CoNi₂Al₂(001) slab in I4/mmm, tetragonal, 14.4 Å thin film by r2SCAN => work function 4.8 eV
Zr6PtPd in I4/mmm, (100) surface, 4.7 Å film by r2SCAN => work function 3.8 eV
USbS(100) slab in P4/nmm, tetragonal, 4.0 Å thin film by r2SCAN => work function 4.3 eV
ZrGaSe(100) slab in P4/nmm, tetragonal, 7.3 Å thin film by HSE06 => work function 4.3 eV
Co₄Ni₃(0001) slab in P6₃/m, hexagonal, 7.9 Å thin film by PBEsol => work function 5.2 eV
V5W4Ru, (101) film, about 9 Å thick ({510} on the underlying cubic axes), with Ta for the outermost V by r2SCAN => work function 3.8 eV
HfZr₂Rh₃(001) slab in Immm, orthorhombic, 14.9 Å thin film by HSE06 => work function 4.0 eV
IrCu, (110)-oriented film, approximately 8 Å in thickness, {110}-oriented in the parent tetragonal frame, ruthenium in place of the outermost copper by PBEsol => work function 5.5 eV
RuNi₈(100) slab in I4/mmm, tetragonal, 11.2 Å thin film by r2SCAN => work function 4.4 eV
Tl₂CdGeSe₄(001) slab in I4̄2m, tetragonal, 10.0 Å thin film by r2SCAN (remark: doubtful) => work function 5.4 eV
Ru₃Pt₂Ag(010) slab in Cm, monoclinic, 6.8 Å thin film by r2SCAN => work function 4.6 eV
Sc₂CoSi₂(100) slab in P4/mbm, tetragonal, 15.2 Å thin film by HSE06 => work function 3.5 eV